- fluorinated monoclinic HfO2(-111) at a coverage of 18.3 F nm⁻², one impact of a neutral 25 eV Ar atom, incident along the normal, on a line that passes 1.88 Å from F 1.8 Å above the top and 1.18 Å from F 1.2 Å above the top, slab at 0 K, at the moment of the greatest force on the projectile: r²SCAN molecular dynamics (remark: one trajectory, not a mean) total force on the impinging particle 16.8 eV/Å, distance r from the incident particle to the nearest F atom 1.72 Å, projectile position along the inward surface normal, with the highest host atom as zero -2.20 Å
- SiO2/4H-SiC structure (polar faces) after nitridation, C atom (bonded to 1 H at 1.11 Å and 3 Si at 1.84 to 1.88 Å; bonded to the added H; 1.1 Å into the 4H-SiC from the interface at the C face (000-1) of 4H-SiC) at interstitial H (charge -1; 2.1 Å into the 4H-SiC from the interface at the C face (000-1) of 4H-SiC) in a stack: r²SCAN ΔSCF on HSE06 geometries (remark: atoms' shifts narrowly missed their lab check; one small model of the interface) ΔBE(C 1s) vs. the interior average of defect-free 4H-SiC -0.50 eV
- SiO2(101) (α-cristobalite, single SiOH: 4.9 nm⁻²), surface O atom (bonded to H and Si, and to W of the adsorbate; donating an H bond to O; 0.2 Å below the adsorbate-free surface's top heavy atom) beside intact adsorbed WO2Cl2, surface coverage 0.61 nm⁻²: HSE06 ΔSCF on r²SCAN+rVV10 geometries (remark: its lab check passed, but had no case like this) O 1s BE (vs. E_vac of the adsorbate-free surface, one-point calibration to experiment) 538.98 eV, O 1s chemical shift referenced to the substrate's own O 1s line 1.03 eV
- reaction Ir(acac)3* + O* → Ir(CH3C(O)CC(CH3)O)(acac)2* + OH* on Ir(211) precovered with 5.5 O per nm², 1.82 nm² cell, acac: acetylacetonate: harmonic transition-state theory on r²SCAN+rVV10//rev-vdW-DF2 (remark: the same calculation in rev-vdW-DF2 missed its lab check on clean surfaces' barriers; the layer rearranges into a higher form than its reference, and a lower one may exist; the search may have missed a lower arrangement of the layer; may be too fast, as any rise to the separated fragments isn't counted) log₁₀(k_1/s⁻¹), forward step, per site with θ = 1 for each adsorbed reactant, T = 200 °C 3.9, log₁₀(k_1/s⁻¹), forward step, per site with θ = 1 for each adsorbed reactant, T = 300 °C 5.6, log₁₀(k_1/s⁻¹), forward step, per site with θ = 1 for each adsorbed reactant, T = 400 °C 6.8
- zinc-blende InP (F-43m), Ga on P's site, charge -1, spin 1/2, about C1 symmetry, nucleus: P with 4 In at 2.55 to 2.62 Å, 4.09 Å from the atom with the most spin: DD-PBE0 on HSE06 geometries site spin magnetisation (Voronoi-cell integration) 0.054 electrons
- a-Ga-Zn-O (cation ratio Ga:Zn = 1:1), O atom (bonded to 2 Ga and 1 Zn; 3.56 Å from the defect) at interstitial H (charge +1; as a hydroxyl; nearest metals Zn at 2.2 Å, Ga at 2.3 Å, Zn at 2.4 Å, Zn at 2.6 Å and Ga at 2.6 Å): DFT (r2SCAN) (remark: not checked against measurements; a learned potential made the glass; without the cell's charged background, about 0.2 eV higher per unit of positive charge; with the core hole its sign may differ) initial-state O 1s core-level binding energy shift relative to the O average in the defect-free film 0.04 eV, initial-state O 1s core-level binding energy shift relative to the same atom in the defect-free structure 0.11 eV
- IrSi (Pnma), Br migration by the interstitial mechanism, at rest Br takes a site of Si and pushes that atom out, in the fastest direction, along [010]: RPBE + harmonic transition-state theory on rescaled r²SCAN geometries and vibrations (remark: not checked against measurements; the lowest interstitial has a host atom off its site, which may take a high barrier to reach; the small cell strains the interstitial, raising its energy; the small cell strains the saddle, raising its energy; most of the impurity would be trapped at vacancies, so a measured diffusivity would be lower) log10 diffusivity (m²/s, T = 100 °C) -25.2, log10 diffusivity (m²/s, T = 400 °C) -17.1, log10 diffusivity (m²/s, T = 800 °C) -13.4, diffusion E_a (local Arrhenius slope, 400 °C) 1.33 eV, base-10 logarithm of the Arrhenius prefactor for diffusion in m²/s at 400 °C -7.2
- cubic aluminium antimonide (F-43m, #216), H interstitial at the Al-core 30° Shockley partial dislocation, Burgers vector 1/6⟨112⟩, line along ⟨110⟩, glide plane (111), core structure: glide set, with its core atoms paired along the line, one defect per 17.5 Å of line: HSE06 on r²SCAN geometries (remark: the same calculation in r2SCAN missed its lab check in Si; includes the potential of a charged line, which depends on the cell) defect–dislocation interaction energy at E_F = E_g/2 above the VBM, attraction counted as positive, charge +1 at the core and -1 in bulk 1.34 eV, binding energy to the dislocation in charge state +1 (positive = attractive) 1.76 eV, binding energy to the dislocation in charge state -1 (positive = attractive) 0.13 eV
- cubic molybdenum (Im-3m, #229), randomly distributed substitutional Mn on Mo sites, 3.0 per 100 host sites, ferromagnetic initial configuration: DFT-PBEsol electronic density of states at the Fermi energy, N(E_F) 0.62 states/(eV atom)
- amorphous In-Ga-Zn-O (In:Ga:Zn = 3:2:1), Ga atom (bonded to 4 O; 3.86 Å from the defect) at an O vacancy with one H 2.3 Å away (charge -1; as H on metal; the missing O was bonded to 2 In and 2 Ga; the metals nearest to the vacant site are In at 1.8 Å, Ga at 2.2 Å, In at 2.4 Å, Ga at 2.4 Å and In at 2.8 Å): DFT (r2SCAN) (remark: such values missed their lab check; a learned potential made the glass; metals trap two of the electrons, and in HSE06 such forms are almost never as stable as charge +1) ⁷¹Ga C_Q -15.5 MHz, η_Q 0.64
- decomposition of adsorbed SiClI to adsorbed SiCl and adsorbed I on silicon-terminated HfSi(210) (indexed with b < c < a): harmonic transition-state theory on RPBE//rev-vdW-DF2 lg(k_fwd/s⁻¹) at 200 °C 11.2, lg(k_fwd/s⁻¹) at 300 °C 11.4, lg(k_fwd/s⁻¹) at 400 °C 11.6, log10 of the reverse rate constant in s⁻¹ at 300 °C, per site at unit coverages 9.6
- vacancy-compensated Ba-doped Pca2₁ Hf0.5Zr0.5O2, Ba on 3.12% of cation sites and vacancies on 1.56% of O sites, (111)-oriented film at -3% epitaxial strain, biaxial, one Zr16Hf15BaO63 special quasirandom structure, uniform switching through the Pbcm phase, oxygen ions passing through the cation planes: DFT (LDA) (remark: the same calculation in r2SCAN+rVV10 missed its lab check; real films switch at far lower fields) intrinsic switching field from the maximum slope of the energy path, forward 16.0 MV/cm, intrinsic coercive field for backward switching, from the steepest slope of the energy path 19.0 MV/cm